With r2SCAN, we obtain for Pb substituting for As in LaPtAs (P63/mmc) (1 in 12) an energy of substitution of 1.93 eV. With HSE06, we obtain for Pb_Si (site 1 of 3) in Y2Ir3Si5 (#15) (1-in-20 replacement) (remark: doubtful: it includes the strain energy of another functional's geometry) an energy of substitution of 2.74 eV. Calculations on Zr_K in rhombohedral KNbO3 (#160) (1-in-7 replacement) with PET-OMat-S (machine-learned potential) yield an energy of substitution of -0.40 eV. Calculations on As substituting for P (8-fold site) in La2ScRh4P3 (P-4m2) (1 in 12) with GAM (remark: doubtful: it includes the strain energy of another functional's geometry) yield an energy of substitution of -0.09 eV. Calculations on Sb_V in VRh3 (#221) (1-in-8 replacement) with r²SCAN+SOC yield an energy of substitution of 0.61 eV. With optB88-vdW, we obtain for aluminum-site bismuth (site 4 of 7) in intermetallic MoAl4 (No. 8) (1 in 24) (remark: doubtful: it includes the strain energy of another functional's geometry) an energy of substitution of 1.60 eV. Calculations on Sb_Bi in NiPtBi2O8 (#10) (1-in-4 replacement) with r2SCAN (remark: doubtful) yield an energy of substitution of -2.18 eV. With PBEsol, we obtain for Al_In (site 1 of 2) in CsInBr3 (#148) (1-in-6 replacement) an energy of substitution of -0.93 eV. With PBEsol, we obtain for Li substituting for Ge (site 1 of 3) in Sn2Ge3S2Se3 (Cm) (1 in 9) an energy of substitution of -1.64 eV. Calculations on Te_P in ZrIrP (#62) (1-in-8 replacement) with r²SCAN+D3(BJ)-ATM+SOC (remark: doubtful: it includes the strain energy of another functional's geometry) yield an energy of substitution of 2.94 eV. Calculations on Ni_Au in CaMg2Au2 (#10) (1-in-12 replacement) with PBEsol yield an energy of substitution of 1.25 eV. Calculations on Zr substituting for Hf (14-fold site) in Hf2Pt (Fd-3m) (1 in 16) with MACE-MPA-0 (machine-learned potential) yield an energy of substitution of 0.05 eV. Calculations on Pb_Sb in Yb4Rh7Sb6 (#229) (1-in-24 replacement) with MACE-MPA-0 (machine-learned potential) yield an energy of substitution of 1.11 eV. Calculations on In_Ga (site 2 of 6) in Ga3P2As (#156) (1-in-24 replacement) with r²SCAN+D3(BJ) (remark: doubtful: it includes the strain energy of another functional's geometry) yield an energy of substitution of 0.41 eV. With r2SCAN, we obtain for Y_Bi in alpha-Bi (1-in-32 replacement) an energy of substitution of -0.97 eV. With LDA, we obtain for Si_P (site 2 of 2) in Al7P4As3 (#146) (1-in-12 replacement) (remark: doubtful: it includes the strain energy of another functional's geometry) an energy of substitution of 2.54 eV. Calculations on Ca substituting for Rb in Rb2CdSnCl6 (R-3) (1 in 8) with MACE-MPA-0+D3(BJ) (machine-learned potential) yield an energy of substitution of -1.24 eV. With vdW-DF2, we obtain for Sn_V in ZnV2O4 (#141) (1-in-8 replacement) (remark: doubtful) an energy of substitution of 3.63 eV. Calculations on Zn_Cd (site 1 of 2) in ordered Mg0.25Cd0.75Te (#38) (1-in-12 replacement) with LDA (remark: doubtful: it includes the strain energy of another functional's geometry) yield an energy of substitution of -0.02 eV. With HSE06, we obtain for Pd_Co in CoSi4 (#139) (1-in-5 replacement) an energy of substitution of 0.85 eV. With SevenNet-0 (machine-learned potential), we obtain for N_O in Hf3O (#182) (1-in-6 replacement) an energy of substitution of 1.31 eV. With r²SCAN+rVV10, we obtain for Ni substituting for Cr (site 1 of 2) in MoCrC2 (P-3m1) (1 in 8) an energy of substitution of 1.82 eV. Calculations on Te_Sb (next to 1 Ga and 3 In) in In2Ga4AlSb7 (#44) (1-in-14 replacement) with r²SCAN+SOC (remark: doubtful: it includes the strain energy of another functional's geometry) yield an energy of substitution of 0.25 eV. With PET-OMat-S (machine-learned potential), we obtain for Mn_Cu (site 1 of 4) in Mg3Cu8In (#8) (1-in-24 replacement) an energy of substitution of 0.51 eV.